Simulation summary

- Al at the (11-21)[1-100] symmetric tilt grain boundary of hcp Ru, one solute atom per 0.84 nm²: r2SCAN (remark: not checked against measurements; the host has moments that may be an artifact) free-surface segregation energy from a substitutional site in bulk Ru (negative if bound) (solute at its most stable site on either fracture surface) -1.39 eV